Task: estimate the DFT-r2SCAN result for an interstitial Ni in PSG, P/Si = 0.125 (for q = +1, averaged over cells with only the lowest-energy site of each counted) (remark: this method missed its lab check; the glass is a bond-switching model).
Answer: nearest-neighbour distance from Ni 1.93 Å

Task: estimate the DFT-r2SCAN result for an extra Ni atom in amorphous ZrSiO4 (charge 0, mean over cells' lowest sites) (remark: this method missed its lab check; a learned potential made the glass).
Answer: nearest-neighbour distance from Ni 1.82 Å

Task: estimate the DFT-r2SCAN result for the Ni interstitial defect in hydrogenated a-C with 36 at.% H (for q = -1, averaged over cells with only the lowest-energy site of each counted) (remark: this method missed its lab check; the glass is a bond-switching model).
Answer: nearest-neighbour distance from Ni 1.91 Å